Simulation summary

At the r2SCAN+rVV10 level, the etch step (*Si)(*SiH)2SiBr + HF(g) → (*Si)(*SiH)SiBrF + *SiH2 (HF breaking the Si-Si chain bond) on hydrogen-terminated silicon (110) with one Si-H bond per top-layer atom (1.25 nm² cell) shows a zero-point energy term ΔZPE in the reaction barrier from the adsorbed state of -0.12 eV, a ZPE correction to the transition-state energy relative to the separated reactants of -0.07 eV, a zero-point vibrational energy (ZPVE) correction to the pre-reaction adsorption energy of 0.05 eV and a ZPE(product) − ZPE(separated reactants) of 0.03 eV.